formula & space group & system & theory & remark & result \\
\hline
4H-SiC & P6$_3$mc, no. 186 & Ir substituting for Si ($\mathrm{Ir_{Si}}$), 4H polytype, hexagonal (h) Si site, charge +1, no free-carrier scattering, 1e20 defects/cm³, 300 K, relaxation-time approximation & PBEsol (partly with r²SCAN force constants) + T-matrix and Boltzmann transport & the same calculation in r2SCAN missed its lab check on dopants that give free carriers; the defect's scattering is probably a little low; from a small supercell, whose images affect the defect strongly; the force constants are rough & frequency up to which the spectral thermal conductivity integrates to 50% of κ$_{lat}$ 6.0 THz; phonon MFP at 50% thermal conductivity accumulation 91 nm \\
zinc-blende BAs & - & Na in an interstitial position ($\mathrm{Na_{i}}$), charge +1, no free-carrier scattering, 1e20 defects/cm³, 300 K, relaxation-time approximation & PBEsol (partly with r²SCAN force constants) + T-matrix and Boltzmann transport & the same calculation in r2SCAN missed its lab check on dopants that give free carriers & frequency up to which the spectral thermal conductivity integrates to 50% of κ$_{lat}$ 2.9 THz; phonon MFP at 50% thermal conductivity accumulation 540 nm \\
zinc-blende BP & F$\bar{4}$3m, no. 216 & 300 K, relaxation-time approximation & HSE06 (partly with r²SCAN force constants) + Boltzmann transport (3- and 4-phonon and isotope scattering) & - & frequency up to which the spectral thermal conductivity integrates to 10% of κ$_{lat}$ 1.5 THz; frequency up to which the spectral thermal conductivity integrates to 50% of κ$_{lat}$ 5.7 THz; frequency up to which the spectral thermal conductivity integrates to 90% of κ$_{lat}$ 10 THz \\
diamond cubic Si & Fd$\bar{3}$m, no. 227 & Ni in an interstitial position ($\mathrm{Ni_{i}}$), neutral, 1e20 defects/cm³, 300 K, relaxation-time approximation & PBEsol (partly with r²SCAN force constants) + T-matrix and Boltzmann transport & the same calculation in r2SCAN missed its lab check; rough, as an atom is too loosely held to be harmonic & frequency up to which the spectral thermal conductivity integrates to 50% of κ$_{lat}$ 1.4 THz; phonon MFP at 50% thermal conductivity accumulation 640 nm \\
zincite (ZnO) & - & oxygen vacancies, charge +2, no free-carrier scattering, 1e20 defects/cm³, 300 K, relaxation-time approximation & PBEsol (partly with r²SCAN force constants) + T-matrix and Boltzmann transport & the same calculation in r2SCAN missed its lab check on dopants that give free carriers; the defect's scattering is probably a little low; a lower structure may have been missed; this charge state may not be the stable one & frequency up to which the spectral thermal conductivity integrates to 50% of κ$_{lat}$ 1.7 THz; phonon MFP at 50% thermal conductivity accumulation 85 nm \\
sapphire (Al$_2$O$_3$) & - & Li substituting for Al ($\mathrm{Li_{Al}}$), charge -2, no free-carrier scattering, 1e20 defects/cm³, 300 K, relaxation-time approximation & HSE06 (partly with r²SCAN force constants) + T-matrix and Boltzmann transport & the same calculation in r2SCAN missed its lab check on dopants that give free carriers; the defect's scattering is probably a little low & frequency up to which the spectral thermal conductivity integrates to 50% of κ$_{lat}$ 4.5 THz; phonon MFP at 50% thermal conductivity accumulation 61 nm \\
zinc-blende GaP & F$\bar{4}$3m, no. 216 & Si in an interstitial position ($\mathrm{Si_{i}}$), charge +2, no free-carrier scattering, 1e20 defects/cm³, 300 K, relaxation-time approximation & PBEsol (partly with r²SCAN force constants) + T-matrix and Boltzmann transport & the same calculation in r2SCAN missed its lab check on dopants that give free carriers; the defect's scattering is probably a little low; from a small supercell, whose images affect the defect strongly & frequency up to which the spectral thermal conductivity integrates to 50% of κ$_{lat}$ 1.6 THz; phonon MFP at 50% thermal conductivity accumulation 740 nm \\
ZnInGaO$_4$ & R3m, no. 160 & B substituting for Ga ($\mathrm{B_{Ga}}$), ordered model, charge +2, B relaxed off the site, no free-carrier scattering, 1e20 defects/cm³, 300 K, relaxation-time approximation & PBEsol (partly with r²SCAN force constants) + T-matrix and Boltzmann transport & the same calculation in r2SCAN missed its lab check on dopants that give free carriers; the defect's scattering is probably a little low; the real, disordered material conducts heat much less well & frequency up to which the spectral thermal conductivity integrates to 50% of κ$_{lat}$ 1.3 THz; phonon MFP at 50% thermal conductivity accumulation 220 nm \\
alpha-Ga2O3 & R-3c & H on O's site, charge +1, no free-carrier scattering, 1e20 defects/cm³, 300 K, relaxation-time approximation & PBEsol (partly with r²SCAN force constants) + T-matrix and Boltzmann transport & the same calculation in r2SCAN missed its lab check on dopants that give free carriers; the defect's scattering is probably a little low & frequency up to which the spectral thermal conductivity integrates to 50% of κ$_{lat}$ 2.4 THz; phonon MFP at 50% thermal conductivity accumulation 63 nm \\
cubic InP & F$\bar{4}$3m, no. 216 & Mn substituting for In ($\mathrm{Mn_{In}}$), charge -1, 5 unpaired electrons, no free-carrier scattering, 1e20 defects/cm³, 300 K, relaxation-time approximation & HSE06 (partly with r²SCAN force constants) + T-matrix and Boltzmann transport & the same calculation in r2SCAN missed its lab check on dopants that give free carriers; the defect's scattering is probably a little low; leaves out scattering by the defect's spin or reorientation; the change in the bonds probably reaches beyond the atoms calculated & frequency up to which the spectral thermal conductivity integrates to 50% of κ$_{lat}$ 1.4 THz; phonon MFP at 50% thermal conductivity accumulation 570 nm \\
baddeleyite-type HfO$_2$ & - & Be substituting for Hf ($\mathrm{Be_{Hf}}$), charge -2, Be relaxed off the site, like an interstitial beside a vacancy, no free-carrier scattering, 1e20 defects/cm³, 300 K, relaxation-time approximation & PBEsol (partly with r²SCAN force constants) + T-matrix and Boltzmann transport & the same calculation in r2SCAN missed its lab check on dopants that give free carriers; the defect's scattering is probably a little low; the host's anharmonic force constants fit less well than usual & frequency up to which the spectral thermal conductivity integrates to 50% of κ$_{lat}$ 2.1 THz; phonon MFP at 50% thermal conductivity accumulation 30 nm \\
hexagonal GaN & - & B substituting for Ga ($\mathrm{B_{Ga}}$), neutral, 1e20 defects/cm³, 300 K, relaxation-time approximation & r²SCAN + T-matrix and Boltzmann transport & this method missed its lab check & frequency up to which the spectral thermal conductivity integrates to 50% of κ$_{lat}$ 2.4 THz; phonon MFP at 50% thermal conductivity accumulation 690 nm \\
wurtzite AlN & P63mc & Ta on Al's site, charge +2, no free-carrier scattering, 1e20 defects/cm³, 300 K, relaxation-time approximation & PBEsol (partly with r²SCAN force constants) + T-matrix and Boltzmann transport & the same calculation in r2SCAN missed its lab check on dopants that give free carriers; the defect's scattering is probably a little low & frequency up to which the spectral thermal conductivity integrates to 50% of κ$_{lat}$ 6.6 THz; phonon MFP at 50% thermal conductivity accumulation 40 nm \\
β-Si3N4 & P63/m & Ta on Si's site, charge +1, no free-carrier scattering, 1e20 defects/cm³, 300 K, relaxation-time approximation & r²SCAN + T-matrix and Boltzmann transport & this method missed its lab check on dopants that give free carriers; the defect's scattering is probably a little low; this method makes the pure crystal's conductivity far too high & frequency up to which the spectral thermal conductivity integrates to 50% of κ$_{lat}$ 5.9 THz; phonon MFP at 50% thermal conductivity accumulation 38 nm \\
c-In$_2$O$_3$ & - & Al in an interstitial position ($\mathrm{Al_{i}}$), charge +3, no free-carrier scattering, 1e20 defects/cm³, 300 K, relaxation-time approximation & HSE06 (partly with r²SCAN force constants) + T-matrix and Boltzmann transport & the same calculation in r2SCAN missed its lab check on dopants that give free carriers; the defect's scattering is probably a little low & frequency up to which the spectral thermal conductivity integrates to 50% of κ$_{lat}$ 1.2 THz; phonon MFP at 50% thermal conductivity accumulation 160 nm \\
C & Fd-3m & Al on C's site, charge -1, no free-carrier scattering, 1e20 defects/cm³, 300 K, relaxation-time approximation & PBEsol (partly with r²SCAN force constants) + T-matrix and Boltzmann transport & the same calculation in r2SCAN missed its lab check on dopants that give free carriers & frequency up to which the spectral thermal conductivity integrates to 50% of κ$_{lat}$ 5.8 THz; phonon MFP at 50% thermal conductivity accumulation 1400 nm \\